Simulation summary

low-density amorphous InGaZnO4 (4.75 g/cm³), O atom (bonded to 2 In, 1 Ga and 1 Zn; 2.55 Å from the defect) at an O vacancy (charge +2; the missing O was bonded to 1 In, 1 Ga and 1 Zn; nearest metals Zn at 2.0 Å, In at 2.3 Å, Ga at 2.9 Å, Zn at 3.2 Å and Ga at 3.3 Å) by DFT-r2SCAN (remark: not checked against measurements; a learned potential made the glass; without the cell's charged background, about 0.2 eV higher per unit of positive charge; with the core hole its sign may differ) -> initial-state O 1s core-level binding energy shift relative to the O average in the defect-free film 0.58 eV, initial-state O 1s core-level binding energy shift relative to the same atom in the defect-free structure 0.44 eV
amorphous In-Ga-Zn oxide (In:Ga:Zn = 1:2:1), O atom (bonded to 2 In, 1 Ga and 1 Zn; 3.92 Å from the defect) at interstitial H (charge -1; as H on metal; nearest metals Ga at 1.7 Å, Zn at 1.7 Å, Ga at 2.5 Å, Zn at 2.7 Å and Ga at 3.0 Å) by DFT-r2SCAN (remark: not checked against measurements; a learned potential made the glass; usually not the lowest form at this charge; includes a lasting rearrangement of the glass; without the cell's charged background, about 0.2 eV higher per unit of positive charge; with the core hole its sign may differ) -> initial-state O 1s core-level binding energy shift relative to the O average in the defect-free film 0.62 eV, initial-state O 1s core-level binding energy shift relative to the same atom in the defect-free structure 0.24 eV
a-InGaZnO (In:Ga:Zn = 3:1:2), O atom (bonded to 2 In, 1 Ga and 1 Zn; 3.90 Å from the defect) at an O vacancy (charge +2; the missing O was bonded to 2 In and 1 Ga; nearest metals Ga at 2.4 Å, In at 2.6 Å, Ga at 3.2 Å, In at 3.3 Å and Zn at 3.4 Å) by DFT-r2SCAN (remark: not checked against measurements; a learned potential made the glass; without the cell's charged background, about 0.2 eV higher per unit of positive charge; with the core hole its sign may differ) -> initial-state O 1s core-level binding energy shift relative to the O average in the defect-free film -0.14 eV, initial-state O 1s core-level binding energy shift relative to the same atom in the defect-free structure 0.15 eV
a-InGaZnO (In:Ga:Zn = 10:1:1), O atom (bonded to 2 In and 1 Ga; 3.18 Å from the defect) at an O vacancy (charge +2; the missing O was bonded to 2 In, 1 Ga and 1 Zn; nearest metals Zn at 1.9 Å, In at 2.3 Å, In at 2.5 Å, Ga at 2.5 Å and Ga at 3.6 Å) by DFT-r2SCAN (remark: not checked against measurements; a learned potential made the glass; without the cell's charged background, about 0.2 eV higher per unit of positive charge; with the core hole its sign may differ) -> initial-state O 1s core-level binding energy shift relative to the O average in the defect-free film 0.07 eV, initial-state O 1s core-level binding energy shift relative to the same atom in the defect-free structure 0.08 eV
indium zinc oxide (amorphous, 5 In per 1 Zn), interstitial H (charge -1) by DFT-r2SCAN (remark: not checked against measurements; a learned potential made the glass; without the cell's charged background, about 0.2 eV higher per unit of positive charge; with the core hole its sign may differ; some sites include a lasting rearrangement of the glass; most sites probably have a lower form) -> average over 8 defect sites of the mean initial-state O 1s core-level binding-energy shift of O atoms within 4 Å of the defect, relative to the same atoms without the defect -0.09 eV, initial-state ΔEB(O 1s) (mean for the defect's O neighbors within 4 Å, referenced to the same atoms in the defect-free cell, lowest of 8 sites) -0.24 eV, initial-state O 1s BE shift (avg. over O within 4 Å of the defect vs. same atoms without it, max. of 8 sites) 0.01 eV
indium zinc oxide (amorphous, 1 In per 3 Zn), O atom (neighbours Zn at 1.99 Å (which has 4 O), Zn at 2.01 Å (4 O), Zn at 2.03 Å (3 O), Zn at 2.04 Å (4 O); 3.33 Å from the defect) at an O vacancy holding two H (charge 0; as two H on metals; the missing O was bonded to 2 In and 2 Zn; nearest metals Zn at 1.9 Å, Zn at 2.3 Å, In at 2.4 Å, In at 2.6 Å and Zn at 2.7 Å) by DFT-r2SCAN (remark: not checked against measurements; a learned potential made the glass; includes a lasting rearrangement of the glass; with the core hole its sign may differ) -> initial-state O 1s core-level binding energy shift relative to the O average in the defect-free film 0.15 eV, initial-state O 1s core-level binding energy shift relative to the same atom in the defect-free structure 0.37 eV
a-InGaZnO (In:Ga:Zn = 4:1:1), O atom (bonded to 2 Ga and 1 Zn; to 1 In, 2 Ga and 1 Zn without the defect; 3.74 Å from the defect) at an O vacancy (charge +2; the missing O was bonded to 2 In and 1 Ga; nearest metals In at 2.1 Å, In at 2.2 Å, Ga at 2.2 Å, In at 3.2 Å and In at 3.9 Å) by DFT-r2SCAN (remark: not checked against measurements; a learned potential made the glass; without the cell's charged background, about 0.2 eV higher per unit of positive charge; with the core hole its sign may differ) -> initial-state O 1s core-level binding energy shift relative to the O average in the defect-free film 0.12 eV, initial-state O 1s core-level binding energy shift relative to the same atom in the defect-free structure 0.24 eV
amorphous In2O3, O atom (bonded to 4 In; 3.02 Å from the defect) at an O vacancy holding one H (charge +1; as H on metal; the missing O was bonded to 3 In; nearest metals In at 1.6 Å, In at 2.2 Å, In at 2.4 Å, In at 3.1 Å and In at 3.8 Å) by DFT-r2SCAN (remark: not checked against measurements; a learned potential made the glass; includes a lasting rearrangement of the glass; without the cell's charged background, about 0.2 eV higher per unit of positive charge; with the core hole its sign may differ) -> initial-state O 1s core-level binding energy shift relative to the O average in the defect-free film 0.28 eV, initial-state O 1s core-level binding energy shift relative to the same atom in the defect-free structure 0.40 eV
a-InGaZnO (In:Ga:Zn = 5:1:3), O atom (bonded to 4 In; 3.57 Å from the defect) at interstitial H (charge +1; as a hydroxyl; nearest metals Zn at 2.3 Å, Zn at 2.6 Å, In at 2.6 Å, In at 2.6 Å and Ga at 2.8 Å) by DFT-r2SCAN (remark: not checked against measurements; a learned potential made the glass; without the cell's charged background, about 0.2 eV higher per unit of positive charge; with the core hole its sign may differ) -> initial-state O 1s core-level binding energy shift relative to the O average in the defect-free film 0.53 eV, initial-state O 1s core-level binding energy shift relative to the same atom in the defect-free structure 0.01 eV
a-InGaZnO (In:Ga:Zn = 2:1:1), O atom (bonded to 2 In and 1 Zn; 3.47 Å from the defect) at an O vacancy holding one H (charge -1; as H on metal; the missing O was bonded to 1 In, 1 Ga and 2 Zn; nearest metals In at 1.8 Å, Zn at 2.0 Å, Zn at 2.3 Å, Ga at 2.7 Å and Ga at 3.5 Å) by DFT-r2SCAN (remark: not checked against measurements; a learned potential made the glass; it may ionize in a larger cell; metals trap two of the electrons, and in HSE06 such forms are almost never as stable as charge +1; without the cell's charged background, about 0.2 eV higher per unit of positive charge; with the core hole its sign may differ) -> initial-state O 1s core-level binding energy shift relative to the O average in the defect-free film -0.63 eV, initial-state O 1s core-level binding energy shift relative to the same atom in the defect-free structure -0.15 eV
a-InGaZnO (In:Ga:Zn = 1:1:4), O atom (bonded to 1 In and 3 Zn; 3.04 Å from the defect) at an O vacancy holding one H (charge -1; as H on metal; the missing O was bonded to 4 Zn; nearest metals Zn at 1.1 Å, Zn at 1.6 Å, Zn at 2.2 Å, Zn at 3.2 Å and Zn at 3.3 Å) by DFT-r2SCAN (remark: not checked against measurements; a learned potential made the glass; metals trap two of the electrons, and in HSE06 such forms are almost never as stable as charge +1; includes a lasting rearrangement of the glass; without the cell's charged background, about 0.2 eV higher per unit of positive charge; with the core hole its sign may differ) -> initial-state O 1s core-level binding energy shift relative to the O average in the defect-free film -0.15 eV, initial-state O 1s core-level binding energy shift relative to the same atom in the defect-free structure 0.00 eV
amorphous In-Ga-Zn oxide (In:Ga:Zn = 2:2:1), O atom (bonded to 2 Ga and 2 Zn; 2.52 Å from the defect) at interstitial H (charge -1; as H on metal; nearest metals Ga at 1.7 Å, Zn at 1.8 Å, Zn at 2.7 Å, Ga at 3.0 Å and Ga at 3.1 Å) by DFT-r2SCAN (remark: not checked against measurements; a learned potential made the glass; usually not the lowest form at this charge; without the cell's charged background, about 0.2 eV higher per unit of positive charge; with the core hole its sign may differ) -> initial-state O 1s core-level binding energy shift relative to the O average in the defect-free film 0.88 eV, initial-state O 1s core-level binding energy shift relative to the same atom in the defect-free structure -0.29 eV